Simulation summary

orthorhombic Pb3SSe2 [Immm]
functional: PET-OMat-S (machine-learned potential)
E_form: -0.56 eV per atom